Calculated properties

Calculations on CdZn4S2Te3 in Cm with Stillinger-Weber (force field) (remark: without LO-TO splitting) yield a top optical phonon of 426 cm⁻¹. With PET-MAD-S 1.6 (machine-learned potential), we obtain for Rb2N2F in C2/m (remark: without LO-TO splitting) a top optical phonon of 1944 cm⁻¹. Calculations on Fe2NiB3 in R32 with PET-OMat-S (machine-learned potential) (remark: without LO-TO splitting) yield a top optical phonon of 585 cm⁻¹. With PBEsol, we obtain for full-Heusler VFe2Al (-1% equibiaxial strain in (001)) (remark: without LO-TO splitting) a top optical phonon of 401 cm⁻¹. With PET-OMat-S (machine-learned potential), we obtain for HfMnAuRh in F-43m (remark: without LO-TO splitting) a top optical phonon of 166 cm⁻¹. With PET-OMat-S (machine-learned potential), we obtain for SrNi2In2 in C2/m (remark: without LO-TO splitting) a top optical phonon of 216 cm⁻¹. Calculations on TiVO4 in I-4m2 with MACE-MPA-0 (machine-learned potential) (remark: without LO-TO splitting) yield a top optical phonon of 463 cm⁻¹. Calculations on Mn3PtPd2 in P4/mmm with PET-OMat-S (machine-learned potential) (remark: not the ground state; without LO-TO splitting) yield a top optical phonon of 227 cm⁻¹. Calculations on C10H20N6NiO8S2 in P-1 (at 2 GPa) with rVV10 (remark: without LO-TO splitting) yield a top optical phonon of 3215 cm⁻¹. Calculations on Ti4CoPt in P4/mmm with MACE-MPA-0 (machine-learned potential) (remark: without LO-TO splitting) yield a top optical phonon of 321 cm⁻¹. Calculations on FeNiAu2 in P4mm with PBEsol (remark: without LO-TO splitting) yield a top optical phonon of 233 cm⁻¹. With MACE-MPA-0 (machine-learned potential), we obtain for Ba2GaNbO6 in Fm-3m (remark: without LO-TO splitting) a top optical phonon of 732 cm⁻¹. Calculations on Ga2S2Te in Immm with SevenNet-l3i5 (machine-learned potential) (remark: without LO-TO splitting) yield a top optical phonon of 290 cm⁻¹. With SevenNet-0 (machine-learned potential), we obtain for V15Co in Cmmm (remark: doubtful: it relaxed to a cell whose proportions differ from the given one's by over 8%; without LO-TO splitting) a top optical phonon of 228 cm⁻¹. With PET-MAD-S 1.6 (machine-learned potential), we obtain for Ta2NbMo3 in R-3m (remark: without LO-TO splitting) a top optical phonon of 380 cm⁻¹. Calculations on TiMo2Ge2 in P4/mbm with PET-MAD-S 1.6 (machine-learned potential) (remark: without LO-TO splitting) yield a top optical phonon of 317 cm⁻¹.